Q: What does r2SCAN+rVV10 give for SrPtIn$_{6}$ [P$\bar{6}$m2] (remark: with most of the surface rearranged)?
A: The average surface energy of the equilibrium crystal shape is 0.543 J/m^2, the flatness of the Wulff polyhedron is 1, the Wulff crystal sphericity is 0.96 and the 5 nm particle formation energy is -0.165 eV/atom.